Calculated properties

formula, symmetry, theory, theoretical E_g (direct) [eV], theoretical SOC-corrected band gap [eV], crystal density [g/cc], energy above the lowest-energy combination of other phases [meV atom⁻¹]
Ag2BiIF4, Pnma, HSE06, 2.60, 2.49, 5.67, 1